According to DFT-PBEsol, TlInAl2Po4 (P4/nbm) has an energy relative to the I422 order of 0.481 meV/atom.